Simulation summary

At the optB88-vdW//rev-vdW-DF2 level, the reaction Al(CH3CH(CH2)CH3)3(g) + Co(acac)2(g) → CoAl(s) + 3 CH3C(CH2)CH3(g) + 2 CH3CCH(g) + 4 CO(g) + 9/2 H2(g) (acac: acetylacetonate) (remark: this method missed its lab check, putting depositions too far uphill) shows a ZPE-uncorrected reaction energy (electronic energies only) of 10.11 eV, a Gibbs free energy change at 200 °C for gaseous reactants and products each at 1 bar of 0.40 eV, a Gibbs free energy change at 300 °C for gaseous reactants and products each at 1 bar of -1.30 eV and a Gibbs free energy change at 400 °C for gaseous reactants and products each at 1 bar of -3.01 eV.
According to DD-r²SCAN, a vacancy of In next to a vacancy of O in InGaZnO4 (P2/m) (with its cations ordered, in its lowest form at each charge) (remark: not checked against measurements) has a lowest principal value of the elastic dipole tensor for q = -1, E_F = E_VBM (positive = expansive) of -2.6 eV, a P_2 (principal elastic dipole components ordered P_1 ≤ P_2 ≤ P_3, positive = expansive), q = -1, E_F = E_VBM of 3.7 eV and a largest eigenvalue of the defect force-dipole tensor at charge -1, with the Fermi level at the valence band edge (positive when the defect expands the lattice) of 6.0 eV.
At the LAK ΔSCF on r²SCAN geometries level, an In atom (neighbours O at 2.17, 2.21, 2.24, 2.25 and 2.26 Å; H at 1.85 Å; nearest metal Ga at 3.20 Å; 1.85 Å from the defect) at an O vacancy holding one H (charge -1; as H on metal; the missing O was bonded to 4 In; nearest metals Ga at 1.7 Å, In at 1.7 Å, In at 1.8 Å, In at 3.2 Å and Zn at 3.6 Å) in amorphous indium gallium zinc oxide with an atomic ratio of In:Ga:Zn = 4:1:1 (remark: not checked against measurements; a learned potential made the glass; it may ionize in a larger cell; metals trap two of the electrons, and in HSE06 such forms are almost never as stable as charge +1; without the cell's charged background, about 0.2 eV higher per unit of positive charge) shows an In 3d binding energy relative to the average for indium in the defect-free film of -0.06 eV.
At the optB88-vdW//rev-vdW-DF2 level, CH3CH(CH2)NC(ads) on Ni(111) (remark: the same calculation in rev-vdW-DF2 missed its lab check) shows an E_form (ref. CH4(g), NH3(g), H2(g)) of 3.96 eV.
According to scalar-relativistic r²SCAN, an isolated system of one neutral nitrogen atom and one neutral chromium atom (spin treatment: unrestricted, state: lowest found) has a ⟨S^2⟩ at 0.35 Å separation of 0.75, a ⟨S^2⟩ at 0.4 Å separation of 0.75, a ⟨S^2⟩ at 0.45 Å separation of 0.75, a ⟨S^2⟩ at 0.5 Å separation of 0.75, a ⟨S^2⟩ at 0.6 Å separation of 3.75 and a ⟨S^2⟩ at 0.7 Å separation of 3.75.
According to r²SCAN+rVV10, a van der Waals stack of 3 WSe2 monolayers in AbA/BcB/AbA registry (bottom-up stacking notation, uppercase anions) (remark: not checked against measurements) has a wavefunction weight on layer 2 from the bottom at the conduction band edge E_c of 41 % and a wavefunction weight on layer 3 from the bottom at the conduction band edge E_c of 29 %.
At the DFT-LDA level, a superlattice of alternating rutile TiO2 and SiO2 layers in the (001) orientation (2 cation layers alternating with 1, unstressed P21/c phase, parent rutile axes with a ≤ b, single-domain state at 0 K, strain held fixed) (remark: the same calculation in r2SCAN+rVV10 missed its lab check; undoped rutile TiO2 comes out much too soft) shows a Tr(ε_static)/3 of 56.4, a static ε_r normal to the layers of 52.9, an ε_s along a of 58.9, a zero-frequency dielectric constant for E ∥ b of 57.3 and a c-axis static dielectric constant of 52.9.
At the scalar-relativistic PBE0 level, an isolated system of one neutral carbon atom and one neutral scandium atom (lowest-energy state found, classical scattering from the repulsive branch, as a function of c.m. collision energy) (remark: not checked against measurements) shows a transport cross section at 100 eV of 1.91 Å², a transport cross section at 300 eV of 1.10 Å², a transport cross section at 1000 eV of 0.468 Å² and a transport cross section at 3000 eV of 0.184 Å².
According to DD-PBE0 on HSE06 geometries, a nickel interstitial defect in monoclinic HfO2 (charge +1, spin 1/2, about Ci symmetry, nucleus: Hf with 7 O at 2.03 to 2.28 Å, 4.72 Å from the atom with the most spin, mean of 2 alike) has an atomic spin population (Voronoi partitioning) of -0.001 electrons.
According to ωB97M-V/SMD//B3LYP-D4, the second TS along the Si-N cleavage path for the reaction of HF with the silicon nitride model cluster Si(OH)F2-NHSiH3 (solvent: water) (3 further explicit waters, etchant at 1 mol/L, associative path; at this point: H transfer) has a Si(central)–N(leaving) Wiberg index of 0.62, an intrinsic atomic orbital partial charge on the central silicon atom of 1.98 e and an IAO partial charge of the leaving nitrogen atom of -1.08 e.
At the r²SCAN level, P21/c-phase HfO2 with 6.25% of cation sites Y, 3.12% of cation sites Ce and 1.56% of O sites vacant to compensate charge (no applied stress, one SQS realization with cell contents Hf29Y2CeO63) (remark: not checked against measurements) shows an energy relative to the polar orthorhombic Pca2_1 phase of -39.9 meV per formula unit.
At the HISS + one-dimensional multiphonon theory with HSE06 coupling level, antisite silicon on the nitrogen sublattice in β-Si3N4 (3-fold Si-coordinated N site, mean distance 1.73 Å, total magnetic moment 0 μB for q = +1 and 1 μB for q = 0) (remark: one charge is never the lowest (negative U); depends on where the coupling is taken; such values missed their lab check badly, and real capture can be far faster) shows a direct multiphonon electron capture cross-section at 300 K, charge state +1 of 3.8e-15 cm².
At the DLPNO-CCSD(T)/CBS//B3LYP-D4 plus ωB97M-V/SMD solvation level, the aqueous oxidation of the Si-As bond of SiH2(OH)-AsH2 (a cluster model of arsenic-doped silicon) by HO2⁻ (3 additional explicit water molecules, 1 M etchant, stepwise oxidation) (remark: this method missed its lab check; the change with temperature is unreliable) shows a log10 of the pseudo-first-order Eyring rate constant per bond in s⁻¹ at 80 °C and 1 mol/L etchant of 7.1.
According to r²SCAN+rVV10, Y(MeCp)3 adsorbed on hydroxylated α-Al2O3(0001), with 15.3 bridging OH per nm² (molecular adsorption, coverage 0.73 nm⁻²) (remark: not checked against measurements) has an E_ad (negative values indicate attraction to the surface) of -0.95 eV.
According to B2GP-PLYP-D3(BJ)//ωB97X-D3(BJ), the gas-phase dissociative ionization e⁻ + P(vinyl)3 → P(vinyl)2 + C2H3⁺ + 2 e⁻ (remark: not checked against measurements) has a thermochemical threshold at 0 K of 11.74 eV.
According to r²SCAN+rVV10, O3 adsorbed on TiN(111) with a full monolayer of NH at the next N lattice sites (molecular adsorption, coverage 1.08 nm⁻²) (remark: an idealized termination; at best metastable, as a reacted form is lower in r2SCAN+rVV10; a bond of the surface opens) has a deformation energy of the substrate of 3.58 eV, an adsorbate contribution to the deformation energy of 1.56 eV, an interaction energy between the distorted adsorbate and distorted surface of -8.35 eV, a non-local van der Waals contribution to the adsorption energy of -0.06 eV, a ΔZPVE upon adsorption of 0.03 eV and a maximum harmonic frequency of the adsorbate of 921 cm-1.
At the r²SCAN level, Bi-doped Si3Ge (P-4m2, 6.25% of Ge sites substituted, 7.5×10²⁰ cm⁻³) (long-range-ordered alloy, regularly spaced neutral dopants, constrained to the pristine r2SCAN cell) (remark: the same calculation in HSE06 missed its lab check) shows a SOC-induced change in the optical effective mass (undoped host, rigid-band approximation, same electron concentration) of 0.0 %.
At the B2GP-PLYP-D3(BJ)//ωB97X-D3(BJ) level, the gas-phase ion-pair formation e⁻ + GeEtCl → GeCl⁻ + C2H5⁺ + e⁻ (remark: not checked against measurements) shows a thermochemical threshold at 0 K of 9.38 eV.
At the HSE level, NbIr (P4/mmm, no. 123) (remark: not checked against measurements; the lattice has imaginary phonons at 295 K in one or more functionals) shows a Fermi surface area (both spin channels included) of 50.9 Å⁻², an average Fermi velocity of 8.45 ×10⁵ m/s and a DOS at E_F of 0.650 states/(eV atom).
According to harmonic transition-state theory on r²SCAN+rVV10//rev-vdW-DF2, the reaction Pt(CH3)3(Cp)* + H* → Pt(CH3)3* + CpH* on Si-terminated PtSi(011) (axes b < a < c) (remark: the same calculation in rev-vdW-DF2 missed its lab check on barriers; the path may rise further; a much lower path may exist; only an estimate, as no saddle converged) has a log10 k_fwd (s⁻¹ per site, unit coverages) at 200 °C of -0.9, a log10 k_fwd (s⁻¹ per site, unit coverages) at 300 °C of 1.2, a log10 k_fwd (s⁻¹ per site, unit coverages) at 400 °C of 2.8 and a base-10 logarithm of the per-site reverse rate constant in s⁻¹ at 300 °C and unit coverages of -19.6.
At the ωB97M-V//ωB97X-D3(BJ) level, the gas-phase dissociative electron attachment e⁻ + IrO(OH)2 → Ir(OH)2 + O⁻ (remark: not checked against measurements; includes a large, rough spin-orbit shift; a ground state's spin is unsure; spin-contaminated) shows a thermochemical threshold at 0 K of 3.13 eV.
At the r²SCAN+rVV10 level, an F atom (bonded to Mo; F-Mo 1.84 Å; one of 2 alike) of intact adsorbed MoF6 on Mo(110) with one threefold-site O atom per two top-layer Mo atoms (2×1 periodicity) (adsorbed at an areal density of 0.89/nm²) (remark: partly dissociated, with a bond stretched by over 18%; at best metastable, as a reacted form is lower; a bond of the surface opens) shows a z − z(top heavy atom of the adsorbate-free surface) of 3.4 angstrom.
According to r²SCAN+rVV10 on rescaled rev-vdW-DF2 geometries, a substitutional H atom in the top layer of Rh(111) (H sits at the side of the vacancy, whose formation is included) (remark: the same calculation in rev-vdW-DF2 missed its lab check on pure metals; the slab may have a lower magnetic state) has a substitution energy (H taken from gaseous ½ H2, Rh returned to solid Rh) of 0.84 eV and an impurity segregation energy, E(this site) − E(same site type 4.3 Å deep) of -1.07 eV.
At the r²SCAN level, an O2_i molecule in a-In-Ga-Zn-O at an In:Ga:Zn atomic ratio of 10:1:1 (site beside a cavity, triplet O2 when q = 0, no metal–O bond at either end) (remark: a learned potential made the glass; not checked against measurements, and a related check on crystals missed; one site in one model; includes a lasting rearrangement of the glass) shows a (0/-2) level's depth below the conduction band minimum of -0.03 eV and a (-1/-2) level's depth below the conduction band minimum of -0.24 eV.